Simulation summary

| formula | system | method | remark | result |
|---|---|---|---|---|
| layer of (001)-oriented m-HfO₂ with an amorphous SiO₂ underlayer | Hf atom (bonded to 6 O at 2.05 to 2.39 Å; 2.0 Å from the defect's centre; 6.3 Å into the monoclinic HfO2 from the other interface) at an O vacancy (charge 0; 5.9 Å into the monoclinic HfO2 from the interface) in a stack | PBEsol ΔSCF on HSE06 geometries | atoms' shifts narrowly missed their lab check; one small model of the interface; the frozen core made Hf's shifts 21% too large in test molecules | Hf 4f chemical shift relative to the same atom in the absence of the defect -0.37 eV; Hf 4f core-level shift in the initial-state approximation, with respect to the same atom in the absence of the defect 0.01 eV; final-state contribution to the Hf 4f core-level shift relative to the same atom without the defect -0.38 eV |
| m-HfO₂ | S(O), charge +4, on the O site with 3 Hf at 2.04 to 2.14 Å, atom: Hf with 6 O at 2.02 to 2.26 Å and 1 S at 2.51 Å, 2.4 Å from the defect | HSE06 ΔSCF on r²SCAN geometries | such values missed their lab check, which had only other elements; metastable, as the same atoms form a lower defect; the frozen core may make Hf's shifts 10 to 20% too large | Hf 4f core-level binding energy shift from the defect-free crystal 0.77 eV |